Relaxed structures from a DFT study of the etch step (*Si)2(*SiH)SiI + I2(g) → (*Si)(*SiH)SiI2 + *SiI (I2 breaking the Si-Si back bond) on Si(100)-(2×1), with one H on each dimer atom

They can include metastable forms, forms that only their symmetry keeps from distorting, and reference structures, such as a clean host or a free molecule. Many lattices were held, and may come from another functional. Learned potentials proposed many of the starting structures, and made any amorphous part.

A slab (23 H, 3 I and 56 Si atoms), relaxed in r2SCAN+rVV10 with the first 32 atoms held:
82
Lattice="10.8715 0 0 0 10.8715 0 0 0 27.5" pbc="T T F"
H 0.806 0.806 6.005
H 6.239 0.804 6
H 1.912 1.912 6.005
H 7.35 1.914 6
H 3.524 3.524 6.005
H 8.957 3.522 6
H 4.63 4.63 6.005
H 10.068 4.632 6
H 0.804 6.239 6
H 6.242 6.242 6.005
H 7.348 7.348 6.005
H 1.914 7.35 6
H 3.522 8.957 6
H 8.959 8.959 6.005
H 4.632 10.068 6
H 10.066 10.066 6.005
Si 0 0 6.928
Si 5.436 0 6.928
Si 2.718 2.718 6.928
Si 8.154 2.718 6.928
Si 0 5.436 6.928
Si 5.436 5.436 6.928
Si 2.718 8.154 6.928
Si 8.154 8.154 6.928
Si 4.077 1.359 8.287
Si 9.513 1.359 8.287
Si 1.359 4.077 8.287
Si 6.795 4.077 8.287
Si 4.077 6.795 8.287
Si 9.513 6.795 8.287
Si 1.359 9.513 8.287
Si 6.795 9.513 8.287
Si 8.131 0.026 9.642
Si 5.461 2.695 9.641
Si 10.846 2.742 9.643
Si 8.175 5.412 9.642
Si 2.695 5.459 9.642
Si 0.022 8.131 9.64
Si 5.413 8.175 9.643
Si 2.741 10.848 9.641
Si 1.354 1.355 10.912
Si 4.081 4.078 10.913
Si 6.794 6.792 10.918
Si 9.511 9.513 10.913
Si 6.801 1.366 11.082
Si 9.508 4.075 11.083
Si 1.354 6.793 11.077
Si 4.077 9.512 11.079
Si 2.721 2.713 12.217
Si 5.442 5.427 12.238
Si 8.153 8.156 12.226
Si 10.868 10.869 12.233
Si 5.443 0.002 12.47
Si 8.155 2.724 12.497
Si 10.858 5.443 12.48
Si 2.71 8.153 12.473
Si 9.584 1.276 13.732
Si 4.011 1.435 13.704
Si 1.431 4.003 13.699
Si 6.725 4.158 13.749
Si 4.152 6.729 13.709
Si 9.427 6.878 13.726
Si 6.871 9.443 13.711
Si 1.276 9.578 13.72
Si 2.241 0.481 14.924
Si 0.545 2.183 14.896
Si 4.933 3.21 14.944
Si 3.233 4.917 14.9
Si 7.628 5.977 14.948
Si 5.926 7.669 14.931
Si 8.657 10.357 14.949
Si 10.362 8.658 14.951
H 2.607 0.133 16.327
H 0.255 2.548 16.338
H 5.263 2.832 16.345
H 5.541 8.053 16.319
H 10.741 8.284 16.343
H 8.27 10.727 16.34
H 7.99 5.677 16.357
I 2.527 5.535 17.195
I 9.119 3.06 17.481
I 6.972 3.871 18.926

A slab (23 H, 3 I and 56 Si atoms), relaxed in r2SCAN+rVV10 with the first 32 atoms held:
82
Lattice="10.8715 0 0 0 10.8715 0 0 0 27.5" pbc="T T F"
H 0.806 0.806 6.005
H 6.239 0.804 6
H 1.912 1.912 6.005
H 7.35 1.914 6
H 3.524 3.524 6.005
H 8.957 3.522 6
H 4.63 4.63 6.005
H 10.068 4.632 6
H 0.804 6.239 6
H 6.242 6.242 6.005
H 7.348 7.348 6.005
H 1.914 7.35 6
H 3.522 8.957 6
H 8.959 8.959 6.005
H 4.632 10.068 6
H 10.066 10.066 6.005
Si 0 0 6.928
Si 5.436 0 6.928
Si 2.718 2.718 6.928
Si 8.154 2.718 6.928
Si 0 5.436 6.928
Si 5.436 5.436 6.928
Si 2.718 8.154 6.928
Si 8.154 8.154 6.928
Si 4.077 1.359 8.287
Si 9.513 1.359 8.287
Si 1.359 4.077 8.287
Si 6.795 4.077 8.287
Si 4.077 6.795 8.287
Si 9.513 6.795 8.287
Si 1.359 9.513 8.287
Si 6.795 9.513 8.287
Si 8.13 0.027 9.636
Si 5.451 2.703 9.642
Si 10.853 2.739 9.641
Si 8.162 5.418 9.626
Si 2.701 5.457 9.644
Si 0.041 8.117 9.635
Si 5.407 8.173 9.645
Si 2.737 10.857 9.664
Si 4.092 4.1 10.934
Si 6.796 6.795 10.916
Si 9.536 9.514 10.877
Si 1.375 1.4 10.954
Si 9.485 4.071 11.04
Si 6.783 1.364 11.068
Si 1.365 6.773 11.091
Si 4.06 9.483 11.098
Si 8.174 8.169 12.184
Si 0.022 10.851 12.207
Si 2.743 2.787 12.295
Si 5.469 5.425 12.265
Si 10.818 5.423 12.433
Si 5.42 0.003 12.454
Si 8.16 2.71 12.461
Si 2.715 8.107 12.535
Si 6.902 9.472 13.645
Si 9.565 1.231 13.665
Si 3.986 1.418 13.721
Si 1.275 3.969 13.727
Si 9.438 6.889 13.683
Si 1.274 9.569 13.729
Si 6.769 4.148 13.751
Si 4.258 6.739 13.782
Si 2.197 0.483 14.941
Si 0.442 2.122 14.904
Si 6.044 7.734 14.915
Si 10.341 8.668 14.937
Si 8.644 10.363 14.909
Si 5.068 3.062 14.99
Si 7.693 5.974 14.95
Si 3.881 5.085 15.45
I 1.419 5.426 16.058
H 2.573 0.127 16.338
H 0.033 2.487 16.289
H 5.545 2.546 16.301
H 8.134 5.622 16.328
H 5.662 8.211 16.269
H 10.69 8.299 16.338
H 8.233 10.771 16.283
I 4.91 5.548 17.657
I 1.216 6.941 18.684

A slab (23 H, 3 I and 56 Si atoms), relaxed in r2SCAN+rVV10 with the first 32 atoms held:
82
Lattice="10.8715 0 0 0 10.8715 0 0 0 27.5" pbc="T T F"
H 0.806 0.806 6.005
H 6.239 0.804 6
H 1.912 1.912 6.005
H 7.35 1.914 6
H 3.524 3.524 6.005
H 8.957 3.522 6
H 4.63 4.63 6.005
H 10.068 4.632 6
H 0.804 6.239 6
H 6.242 6.242 6.005
H 7.348 7.348 6.005
H 1.914 7.35 6
H 3.522 8.957 6
H 8.959 8.959 6.005
H 4.632 10.068 6
H 10.066 10.066 6.005
Si 0 0 6.928
Si 5.436 0 6.928
Si 2.718 2.718 6.928
Si 8.154 2.718 6.928
Si 0 5.436 6.928
Si 5.436 5.436 6.928
Si 2.718 8.154 6.928
Si 8.154 8.154 6.928
Si 4.077 1.359 8.287
Si 9.513 1.359 8.287
Si 1.359 4.077 8.287
Si 6.795 4.077 8.287
Si 4.077 6.795 8.287
Si 9.513 6.795 8.287
Si 1.359 9.513 8.287
Si 6.795 9.513 8.287
Si 8.12 0.03 9.633
Si 5.444 2.706 9.649
Si 10.866 2.736 9.639
Si 2.704 5.443 9.647
Si 8.154 5.424 9.613
Si 0.048 8.108 9.633
Si 5.404 8.184 9.646
Si 2.74 10.864 9.672
Si 6.792 6.799 10.905
Si 9.539 9.516 10.851
Si 1.386 1.413 10.979
Si 4.089 4.098 10.961
Si 9.466 4.055 11.007
Si 6.771 1.364 11.073
Si 1.377 6.758 11.092
Si 4.061 9.493 11.11
Si 8.181 8.174 12.16
Si 0.018 10.846 12.182
Si 5.484 5.429 12.263
Si 8.158 2.71 12.446
Si 2.779 2.775 12.377
Si 10.775 5.418 12.399
Si 5.401 0.03 12.486
Si 2.725 8.095 12.53
Si 9.569 1.229 13.637
Si 6.923 9.49 13.613
Si 1.112 3.845 13.689
Si 6.764 4.133 13.734
Si 9.432 6.893 13.672
Si 1.297 9.589 13.676
Si 4.295 6.755 13.784
Si 4.004 1.421 13.869
Si 7.69 5.965 14.923
Si 6.082 7.761 14.884
Si 10.368 8.681 14.884
Si 8.658 10.363 14.885
Si 2.198 0.426 15.044
Si 0.41 2.029 15.003
Si 5.13 3.086 15.121
Si 4.026 5.152 15.542
I 1.478 5.499 15.729
H 5.714 8.263 16.23
H 10.73 2.481 16.303
H 5.863 2.65 16.332
H 8.114 5.618 16.309
H 10.714 8.306 16.287
H 2.49 10.555 16.29
H 8.257 10.758 16.265
I 2.923 2.425 17.481
I 4.729 5.902 17.776

A slab (23 H, 3 I and 56 Si atoms), relaxed in r2SCAN+rVV10 with the first 32 atoms held:
82
Lattice="10.8715 0 0 0 10.8715 0 0 0 27.5" pbc="T T F"
H 0.806 0.806 6.005
H 6.239 0.804 6
H 1.912 1.912 6.005
H 7.35 1.914 6
H 3.524 3.524 6.005
H 8.957 3.522 6
H 4.63 4.63 6.005
H 10.068 4.632 6
H 0.804 6.239 6
H 6.242 6.242 6.005
H 7.348 7.348 6.005
H 1.914 7.35 6
H 3.522 8.957 6
H 8.959 8.959 6.005
H 4.632 10.068 6
H 10.066 10.066 6.005
Si 0 0 6.928
Si 5.436 0 6.928
Si 2.718 2.718 6.928
Si 8.154 2.718 6.928
Si 0 5.436 6.928
Si 5.436 5.436 6.928
Si 2.718 8.154 6.928
Si 8.154 8.154 6.928
Si 4.077 1.359 8.287
Si 9.513 1.359 8.287
Si 1.359 4.077 8.287
Si 6.795 4.077 8.287
Si 4.077 6.795 8.287
Si 9.513 6.795 8.287
Si 1.359 9.513 8.287
Si 6.795 9.513 8.287
Si 8.131 0.024 9.643
Si 5.461 2.693 9.641
Si 10.848 2.741 9.642
Si 8.177 5.41 9.64
Si 2.695 5.46 9.642
Si 0.021 8.133 9.641
Si 5.413 8.176 9.641
Si 2.741 10.85 9.64
Si 1.355 1.355 10.914
Si 4.08 4.077 10.911
Si 6.798 6.794 10.911
Si 9.513 9.514 10.917
Si 6.797 1.36 11.085
Si 9.506 4.071 11.08
Si 1.357 6.797 11.079
Si 4.079 9.515 11.077
Si 10.868 0.002 12.237
Si 2.72 2.717 12.221
Si 5.442 5.431 12.228
Si 8.154 8.152 12.227
Si 8.157 2.711 12.494
Si 10.86 5.438 12.471
Si 2.713 8.165 12.473
Si 5.442 10.865 12.481
Si 9.588 1.277 13.742
Si 3.991 1.418 13.714
Si 1.412 3.992 13.699
Si 6.73 4.16 13.732
Si 4.162 6.741 13.699
Si 9.434 6.869 13.718
Si 6.877 9.432 13.723
Si 1.283 9.591 13.725
Si 2.205 0.509 14.95
Si 4.898 3.243 14.887
Si 3.204 4.951 14.876
Si 5.941 7.651 14.946
Si 10.375 8.645 14.938
Si 8.673 10.341 14.947
Si 0.506 2.217 14.952
Si 7.647 5.954 14.952
H 2.595 0.134 16.34
H 0.139 2.62 16.338
H 5.154 2.915 16.342
H 8.033 5.587 16.343
H 5.546 8.029 16.332
H 10.747 8.268 16.332
H 8.307 10.664 16.352
I 2.585 5.575 17.19
I 7.164 2.465 17.523
I 9.288 1.697 19.019

A slab (23 H, 3 I and 56 Si atoms), relaxed in r2SCAN+rVV10 with the first 32 atoms held:
82
Lattice="10.8715 0 0 0 10.8715 0 0 0 27.5" pbc="T T F"
H 0.806 0.806 6.005
H 6.239 0.804 6
H 1.912 1.912 6.005
H 7.35 1.914 6
H 3.524 3.524 6.005
H 8.957 3.522 6
H 4.63 4.63 6.005
H 10.068 4.632 6
H 0.804 6.239 6
H 6.242 6.242 6.005
H 7.348 7.348 6.005
H 1.914 7.35 6
H 3.522 8.957 6
H 8.959 8.959 6.005
H 4.632 10.068 6
H 10.066 10.066 6.005
Si 0 0 6.928
Si 5.436 0 6.928
Si 2.718 2.718 6.928
Si 8.154 2.718 6.928
Si 0 5.436 6.928
Si 5.436 5.436 6.928
Si 2.718 8.154 6.928
Si 8.154 8.154 6.928
Si 4.077 1.359 8.287
Si 9.513 1.359 8.287
Si 1.359 4.077 8.287
Si 6.795 4.077 8.287
Si 4.077 6.795 8.287
Si 9.513 6.795 8.287
Si 1.359 9.513 8.287
Si 6.795 9.513 8.287
Si 8.13 0.021 9.642
Si 5.46 2.69 9.64
Si 10.849 2.742 9.643
Si 8.177 5.415 9.64
Si 2.694 5.46 9.64
Si 0.021 8.133 9.641
Si 5.413 8.177 9.643
Si 2.743 10.849 9.641
Si 1.361 1.358 10.914
Si 4.079 4.075 10.906
Si 6.799 6.799 10.915
Si 9.509 9.51 10.918
Si 6.79 1.351 11.082
Si 9.51 4.077 11.079
Si 1.36 6.799 11.076
Si 4.078 9.516 11.083
Si 2.726 2.717 12.227
Si 5.442 5.427 12.217
Si 8.149 8.159 12.242
Si 0.002 10.87 12.227
Si 8.15 2.712 12.472
Si 10.867 5.448 12.472
Si 2.718 8.158 12.479
Si 5.438 10.862 12.495
Si 9.581 1.278 13.709
Si 4.009 1.44 13.73
Si 1.425 4.007 13.699
Si 6.721 4.146 13.711
Si 4.168 6.726 13.699
Si 9.439 6.875 13.725
Si 1.273 9.579 13.725
Si 6.866 9.429 13.751
Si 2.175 0.539 14.895
Si 0.479 2.238 14.924
Si 4.935 3.231 14.944
Si 3.23 4.932 14.888
Si 7.659 5.922 14.931
Si 5.955 7.612 14.948
Si 10.358 8.663 14.956
Si 8.66 10.372 14.95
H 2.469 0.2 16.344
H 0.121 2.604 16.324
H 8.036 5.534 16.321
H 10.742 8.293 16.348
H 8.299 10.777 16.338
H 5.285 2.894 16.352
H 5.57 7.911 16.351
I 2.582 5.624 17.177
I 4.455 10.526 17.485
I 6.557 9.656 18.961

A slab (23 H, 3 I and 56 Si atoms), relaxed in r2SCAN+rVV10 with the first 32 atoms held:
82
Lattice="10.8715 0 0 0 10.8715 0 0 0 27.5" pbc="T T F"
H 0.806 0.806 6.005
H 6.239 0.804 6
H 1.912 1.912 6.005
H 7.35 1.914 6
H 3.524 3.524 6.005
H 8.957 3.522 6
H 4.63 4.63 6.005
H 10.068 4.632 6
H 0.804 6.239 6
H 6.242 6.242 6.005
H 7.348 7.348 6.005
H 1.914 7.35 6
H 3.522 8.957 6
H 8.959 8.959 6.005
H 4.632 10.068 6
H 10.066 10.066 6.005
Si 0 0 6.928
Si 5.436 0 6.928
Si 2.718 2.718 6.928
Si 8.154 2.718 6.928
Si 0 5.436 6.928
Si 5.436 5.436 6.928
Si 2.718 8.154 6.928
Si 8.154 8.154 6.928
Si 4.077 1.359 8.287
Si 9.513 1.359 8.287
Si 1.359 4.077 8.287
Si 6.795 4.077 8.287
Si 4.077 6.795 8.287
Si 9.513 6.795 8.287
Si 1.359 9.513 8.287
Si 6.795 9.513 8.287
Si 8.132 0.023 9.642
Si 5.461 2.694 9.64
Si 10.849 2.741 9.644
Si 8.177 5.412 9.641
Si 2.693 5.459 9.64
Si 0.021 8.131 9.641
Si 5.413 8.177 9.643
Si 2.74 10.849 9.641
Si 1.358 1.356 10.916
Si 4.077 4.075 10.909
Si 6.798 6.795 10.914
Si 9.513 9.513 10.916
Si 6.8 1.363 11.08
Si 9.51 4.076 11.082
Si 1.353 6.792 11.077
Si 4.076 9.515 11.079
Si 10.87 -0.001 12.234
Si 2.723 2.716 12.225
Si 5.437 5.431 12.222
Si 8.155 8.154 12.233
Si 5.44 0.005 12.473
Si 8.163 2.714 12.489
Si 10.867 5.434 12.484
Si 2.705 8.157 12.47
Si 9.599 1.282 13.735
Si 4.006 1.432 13.715
Si 1.424 3.987 13.713
Si 6.712 4.142 13.721
Si 4.146 6.728 13.694
Si 9.446 6.879 13.731
Si 6.875 9.449 13.715
Si 1.28 9.585 13.723
Si 2.226 0.494 14.932
Si 0.531 2.192 14.95
Si 4.926 3.22 14.944
Si 3.225 4.928 14.894
Si 7.605 5.979 14.886
Si 5.91 7.677 14.922
Si 8.66 10.368 14.948
Si 10.366 8.667 14.957
H 2.608 0.118 16.324
H 5.284 2.873 16.348
H 7.892 5.672 16.344
H 5.544 8.026 16.324
H 10.741 8.284 16.348
H 8.273 10.744 16.338
H 0.196 2.544 16.354
I 2.559 5.595 17.181
I 9.148 4.453 17.791
I 10.641 3.034 19.559

A slab (23 H, 3 I and 56 Si atoms), relaxed in r2SCAN+rVV10 with the first 32 atoms held:
82
Lattice="10.8715 0 0 0 10.8715 0 0 0 27.5" pbc="T T F"
H 0.806 0.806 6.005
H 6.239 0.804 6
H 1.912 1.912 6.005
H 7.35 1.914 6
H 3.524 3.524 6.005
H 8.957 3.522 6
H 4.63 4.63 6.005
H 10.068 4.632 6
H 0.804 6.239 6
H 6.242 6.242 6.005
H 7.348 7.348 6.005
H 1.914 7.35 6
H 3.522 8.957 6
H 8.959 8.959 6.005
H 4.632 10.068 6
H 10.066 10.066 6.005
Si 0 0 6.928
Si 5.436 0 6.928
Si 2.718 2.718 6.928
Si 8.154 2.718 6.928
Si 0 5.436 6.928
Si 5.436 5.436 6.928
Si 2.718 8.154 6.928
Si 8.154 8.154 6.928
Si 4.077 1.359 8.287
Si 9.513 1.359 8.287
Si 1.359 4.077 8.287
Si 6.795 4.077 8.287
Si 4.077 6.795 8.287
Si 9.513 6.795 8.287
Si 1.359 9.513 8.287
Si 6.795 9.513 8.287
Si 8.127 0.029 9.625
Si 0.015 2.723 9.624
Si 5.444 2.705 9.648
Si 8.132 5.435 9.611
Si 2.71 5.452 9.649
Si 0.051 8.111 9.638
Si 5.394 8.179 9.649
Si 2.739 10.855 9.692
Si 9.489 4.065 10.937
Si 6.758 6.794 10.93
Si 9.541 9.523 10.855
Si 1.404 1.428 11.005
Si 4.095 4.104 10.96
Si 6.77 1.348 11.059
Si 1.389 6.769 11.102
Si 4.043 9.448 11.139
Si 8.138 8.204 12.141
Si 0.047 10.832 12.194
Si 5.471 5.399 12.323
Si 10.753 5.436 12.34
Si 8.227 2.694 12.354
Si 2.758 2.854 12.399
Si 5.378 0.015 12.464
Si 2.75 8.017 12.635
Si 9.572 1.228 13.608
Si 9.443 6.949 13.599
Si 6.85 9.457 13.622
Si 1.112 4.004 13.74
Si 6.928 4.131 13.656
Si 1.306 9.571 13.73
Si 4.041 1.472 13.809
Si 4.257 6.549 13.992
Si 0.396 2.112 14.939
Si 7.786 5.966 14.891
Si 6.081 7.676 14.93
Si 10.304 8.726 14.877
Si 8.595 10.394 14.858
Si 2.196 0.503 14.964
Si 5.484 2.923 15.01
I 1.175 5.851 15.526
Si 4.284 4.74 15.878
H 6.175 2.208 16.12
H 8.296 5.589 16.236
H 8.215 10.808 16.24
H 2.509 0.058 16.349
H 10.742 2.465 16.283
H 5.804 8.217 16.284
H 10.569 8.342 16.295
I 2.838 3.175 17.315
I 5.437 5.706 17.868
